DFT results

amorphous InGaZnO4 with a low mass density of 4.75 g cm⁻³, O atom (bonded to 3 In and 1 Zn; 3.85 Å from the defect) at an O vacancy holding two H (charge 0; as two H on metals; the missing O was bonded to 2 In and 1 Ga; nearest metals Ga at 1.7 Å, In at 2.0 Å, In at 2.4 Å, Ga at 3.3 Å and Zn at 3.8 Å) / r2SCAN (remark: such values missed their lab check; a learned potential made the glass) / C_Q (e²qQ/h) of ¹⁷O: 1.43 MHz / EFG asymmetry parameter η: 0.22
amorphous-phase Ga2O3, O atom (bonded to 3 Ga at 1.87 to 1.91 Å), defect-free, melt-quenched sample 3 / LAK on r2SCAN geometries (remark: such values missed their lab check; a learned potential made the glass) / C_Q (e²qQ/h) of ¹⁷O: 5.56 MHz